DFT results

When undoped ZrO2 (monoclinic, P21/c) is measured, the band gap is 5.83 eV (direct). With DD-RSH-CAM, we obtain for a Cd substitutional on Zr in baddeleyite (ZrO<sub>2</sub>) (1 of 8 replaced) a computed widest band gap in the vicinity of the Fermi level of 3.314 eV, a computed HOMO-LUMO energy gap ΔE<sub>HL</sub> of 2.108 eV, a total spin moment per cell of 2 Bohr magnetons and a largest atomic spin magnetic moment of 0.770 Bohr magnetons.
Calculations on PbMgSSe (P2/m, monoclinic) with AM05 yield a computed widest band gap in the vicinity of the Fermi level of 0.821 eV and a computed HOMO-LUMO energy gap ΔE<sub>HL</sub> of 0.821 eV.
When TiMgO3 (geikielite, R-3) is measured, the band gap is 3.7 eV. With DD-RSH-CAM, we obtain for LiNbO3-type TiMgO<sub>3</sub> a computed widest band gap in the vicinity of the Fermi level of 6.646 eV and a computed HOMO-LUMO energy gap ΔE<sub>HL</sub> of 6.646 eV.
With r²SCAN+rVV10, we obtain for triclinic CaGe<sub>2</sub>O<sub>5</sub> a computed widest band gap in the vicinity of the Fermi level of 3.411 eV and a computed HOMO-LUMO energy gap ΔE<sub>HL</sub> of 3.411 eV.